r2SCAN+rVV10 gives the 6-cation-layer free-standing (001) slab of C2/m θ-Al2O3 (indexed on a 11.8 × 2.9 × 5.6 Å cell, 2×1 cell, with 2 HCl taken up on each face per 34 Å² cell) (remark: not checked against measurements) a spacing between cation layers 1 and 2 (counted from the surface, mean of both faces) of 2.603 Å, a spacing between cation layers 2 and 3 (counted from the surface, mean of both faces) of 2.839 Å and a spacing between cation layers 3 and 4 (counted from the surface, mean of both faces) of 2.607 Å.

r2SCAN gives polar orthorhombic (Pca21) Hf0.5Zr0.5O2 with Gd on 6.25% of the cation sites and compensating vacancies on 1.56% of the O sites (clamped to the polar phase's (001) plane at -3% biaxial strain, in its own lowest orientation, one quasi-random Hf15Zr15Gd2O63 cell) (remark: not checked against measurements) a shortest edge of the pseudocubic cell of 4.918 Å, a middle edge of the pseudocubic cell of 5.126 Å and a longest edge of the pseudocubic cell of 5.344 Å.

PBEsol ΔSCF on r2SCAN+rVV10 geometries predicts that a C atom (bonded to H and 2 C; one of 6 alike) of intact adsorbed MgCp2 on bare a-InGaZnO4 surface (coverage 0.86 per nm²) (remark: not checked against measurements; one small patch, and a learned potential made the glass; partly dissociated, with a bond stretched by over 18%; at best metastable, as a reacted form is lower) has a core-level C 1s binding-energy shift (relative to C bonded to H, 2 C and Mg in gaseous MgCp2) of -0.50 eV.

PBEsol ΔSCF on r2SCAN+rVV10 geometries gives a C atom (in C8H21N2Si; bonded to N and 3 C; C-N 1.48 Å, C-C 1.52 to 1.53 Å) of reacted SiH2(NHtBu)2 (split into C8H21N2Si (on Co and Si) and H (on Co and Si)) on clean Si-Co-Si trilayer-terminated CoSi2(111) (coverage 0.91 per nm²) (remark: its lab check passed, but had no case like this; other products may be lower; the hole is probably overscreened in this small cell; a charge-transfer final state, so the main line may lie higher) a core-level C 1s binding energy (from the Fermi level, calibrated to one measured line) of 286.26 eV.

r2SCAN ΔSCF gives a Ga atom (neighbours O at 1.78, 1.84 and 1.91 Å; H at 1.67 Å; nearest metal Zn at 2.90 Å; 1.67 Å from the defect) at an O vacancy holding one H (charge -1; as H on metal; the missing O was bonded to 2 Ga and 2 Zn; nearest metals Zn at 1.9 Å, Ga at 2.1 Å, Ga at 2.1 Å, Zn at 2.2 Å and Zn at 3.2 Å) in amorphous GaZnO_x (Ga/Zn = 1/1) (remark: not checked against measurements; a learned potential made the glass; metals trap two of the electrons, and in HSE06 such forms are almost never as stable as charge +1; without the cell's charged background, about 0.2 eV higher per unit of positive charge) a core-level Ga 2p binding-energy shift (relative to its element's mean in the defect-free film) of 0.16 eV.

HSE06-D3(BJ)//r2SCAN+rVV10 predicts that the reaction N-H* + MoCl5 → N-MoCl4* + HCl at a full inhibitor layer of octylphosphonic acid (bound by OctPO3H2 + NH2* → PC8H18O3* + NH3; 4.3 per nm²), less one molecule per cell, on amorphous Si3N4 with surface densities of 4.3 NH2 and 4.3 NH per nm² (1.16 nm² cell) (remark: not checked against measurements; its edge-sharing tetrahedra may be unusually reactive; one patch of a glass that a learned potential made; the reference layer relaxed to a lower form; the slab has a lower form) has a reaction energy (from the separated reactants to the separated products) of 1.83 eV.

transition-state theory on ωB97M-V//r2SCAN+rVV10 predicts that pinacolborane adsorbed on amorphous SiO2 film surface with an areal OH density of 4.1/nm² (1.45 nm² cell) (remark: not checked against measurements; one patch of a glass that a learned potential made; the slab has a lower form) has a Arrhenius activation energy of molecular desorption (250 °C) of 0.93 eV, a log10 of the rate constant of molecular desorption in s⁻¹ (150 °C) of 6.2, a log10 of the rate constant of molecular desorption in s⁻¹ (250 °C) of 8.4, a log10 of the rate constant of molecular desorption in s⁻¹ (350 °C) of 9.8 and a log10 of the rate constant of molecular desorption in s⁻¹ (450 °C) of 10.8.

a collision-limit estimate on ωB97M-V//PBE0-D3(BJ) gives the gas-phase reaction Ru(CO)4(py) → Ru(CO)3(py) + CO (py: pyridine) (remark: not checked against measurements) a log10 of an upper bound on the high-pressure rate constant in s⁻¹ (200 °C) of 5.8, a log10 of an upper bound on the high-pressure rate constant in s⁻¹ (300 °C) of 7.9 and a log10 of an upper bound on the high-pressure rate constant in s⁻¹ (400 °C) of 9.3.

r2SCAN on HSE06 geometries gives Mg on Si's site next to a vacancy of Si in 4H-SiC [P63mc] (4H polytype, charge +1, spin 3/2, on the quasi-cubic site of Si and the quasi-cubic site of Si, about C1 symmetry, nucleus: Si with 4 C at 1.84 to 1.89 Å, 1.84 Å from the atom with the most spin) (remark: a state with opposed spins is lower; the ground state is unsure) a net spin on the atom (in its Voronoi cell) of 0.006 electrons.

PBEsol predicts that the type-B close-packed step edge with a triangular microfacet on the N-terminated (111) face of titanium nitride [#225] (unreconstructed, one layer high, from the vicinal (221) surface with terraces 8.6 Å wide, second lowest-energy edge termination in PBEsol at midway chemical potentials, whose least coordinated atom is N with 2 neighbours, with 0.33 more N atoms per period than the crystal and its terraces would have, mean over the N atoms with 3 neighbours within 2.53 Å) has an outward displacement from the bulk site (normal to the vicinal surface) of -0.18 Å and a mean change in its bond lengths from the bulk of -9.2 %.

PBEsol + non-self-consistent spin-orbit coupling on rescaled r2SCAN geometries gives a freestanding 4.93-nm-thick (0001)-oriented thin film of molybdenum phosphide [#187] (31 atomic layers, both faces Mo-terminated, 300 K, current along [1-100]) (remark: not checked against measurements) a ballistic conductance per width (Fermi level shifted by -0.2 eV) of 38.2 G₀/nm, a ballistic conductance per width (Fermi level shifted by -0.1 eV) of 38.6 G₀/nm, a ballistic conductance per width (Fermi level shifted by +0.1 eV) of 36.5 G₀/nm and a ballistic conductance per width (Fermi level shifted by +0.2 eV) of 35.6 G₀/nm.

harmonic transition-state theory on optB88-vdW//rev-vdW-DF2 gives the reaction CHCHCHCHCHCHCHC* → CHCHCHCH* + CHCHCHC* on Al-terminated θ-CuAl2(001) (remark: the same calculation in rev-vdW-DF2 missed its lab check on barriers) a log10 of the forward rate constant in s⁻¹ (200 °C) of -1.1, a log10 of the forward rate constant in s⁻¹ (300 °C) of 1.5, a log10 of the forward rate constant in s⁻¹ (400 °C) of 3.3 and a log10 of the backward rate constant in s⁻¹ (300 °C, per site at unit coverages) of 5.6.